Calculated properties

Task: estimate the MS2 result for orthorhombic MgGePAs in I2_12_12_1 (remark: doubtful: it includes the strain energy of another functional's geometry).
Answer: heat of formation -0.35 eV per atom

Q: What does r²SCAN give for hexagonal CdSc4C2S in P-6m2?
A: The density of states within about 0.2 eV of the Fermi energy is 0.517 states/eV per atom.

Q: What does r2SCAN+rVV10 give for Ba3GeO5 in P-43m?
A: The heat of formation is -2.76 eV per atom.

Task: estimate the LDA result for tetragonal MgIn2SiN4 in I-42m.
Answer: theoretical smallest direct gap 1.466 eV